Computed values

When an unsupported 5-cation-layer (111) slab cleaved from ferroelectric o-HfO2 (Pca21) (top and bottom surfaces each losing 4 O per 45 Å² cell and gaining 2 F per O lost, polar direction c) is calculated with r²SCAN on r²SCAN+rVV10 geometries (remark: not checked against measurements; includes the effect of the field from its faces' net charge), the slab excess energy over the bulk crystal and isolated HF and H2O at 0 K, divided by the combined area of both faces is -1.066 J/m2, the ΔE vs. bulk m-phase (P21/c) and free HF and H2O at 0 K is -237.2 meV per cation and the reaction energy ΔE_r of the pristine film with HF, releasing H2O, per O replaced by 2 F (negative if favourable) is -1.800 eV.